Simulation summary

| Formula | Symmetry | Method | Remark | net magnetic moment μ [μB per atom] |
|---|---|---|---|---|
| triclinic LiOH·4H<sub>2</sub>O | #1 | r²SCAN+D4 | - | 0.00 |
| orthorhombic Rb<sub>3</sub>LaSb<sub>2</sub> | #72 | r²SCAN+rVV10 | - | 0.00 |
| hexagonal LiAl<sub>3</sub> | #194 | r2SCAN meta-GGA | - | 0.00 |
| hexagonal AgF<sub>3</sub> (silver(III) fluoride) | #178 | r²SCANh | - | 0.00 |
| orthorhombic LaY<sub>2</sub>C<sub>4</sub>S | #71 | r2SCAN meta-GGA | - | 0.00 |
| Rh6Pt3B | P-31m | r2SCAN meta-GGA | - | 0.28 |
| NaCo3O6 | Cm | DFT (PBEsol) | the magnetic order is undecided | 0.00 |
| Sc(SO4)Br | Pnma | r²SCAN+rVV10 | - | 0.00 |
| orthorhombic TiMoB<sub>3</sub> | #63 | r2SCAN meta-GGA | - | 0.00 |
| orthorhombic K<sub>2</sub>CuVS<sub>4</sub> | #70 | r²SCAN+rVV10 | - | 0.00 |
| cubic Y<sub>2</sub>V<sub>2</sub>O<sub>7</sub> | #227 | r²SCAN+U | the magnetic order is undecided | 0.18 |
| KCrO2 | R-3m | r²SCAN+U+rVV10 | - | 0.00 |
| Tl4InAs3 | Pc | r²SCAN+rVV10 | - | 0.00 |
| rhombohedral Mn<sub>2</sub>O<sub>3</sub> (manganic oxide) | #146 | r²SCAN+U | - | 1.10 |
| orthorhombic ZrTi<sub>3</sub>Rh<sub>4</sub> | #65 | r2SCAN meta-GGA | - | 0.00 |
| monoclinic Li<sub>2</sub>CaGeO<sub>4</sub> (lithium calcium germanate) | #7 | r2SCAN meta-GGA | - | 0.00 |
| orthorhombic PbBiCu<sub>4</sub>FeS<sub>6</sub> | #26 | r2SCAN meta-GGA | - | 0.00 |
| orthorhombic CaCdO<sub>2</sub> | #65 | HSE06 hybrid DFT | - | 0.00 |
| CsRb2InF6 | Pc | r2SCAN meta-GGA | - | 0.00 |
| Zr5Os3C | P4/mmm | r2SCAN meta-GGA | - | 0.00 |
| hexagonal NbBe<sub>2</sub> | #194 | r2SCAN meta-GGA | - | 0.00 |
| trigonal ZnBeF<sub>4</sub> (zinc fluoroberyllate) | #152 | DFT (PBE) | - | 0.00 |
| orthorhombic NiTa<sub>2</sub>S<sub>5</sub> | #63 | r²SCAN+rVV10 | - | 0.00 |
| monoclinic Tl<sub>4</sub>Ca<sub>3</sub>O<sub>9</sub> | #12 | r2SCAN meta-GGA | - | 0.00 |